First-principles data

gaseous Mg(EtCp)F, name: (ethylcyclopentadienyl)fluoromagnesium; binary-encounter-Bethe (BEB) theory on G0W0 levels//ωB97X-D3(BJ) (remark: this method missed its lab check); maximum total ionisation cross section by electron impact 20.6 Å²
gaseous RhCp, name: (cyclopentadienyl)rhodium; binary-encounter-Bethe (BEB) theory on G0W0 levels//ωB97X-D3(BJ) (remark: not checked against measurements); maximum total ionisation cross section by electron impact 20.8 Å²; electron energy at the peak of the ionisation cross section 70 eV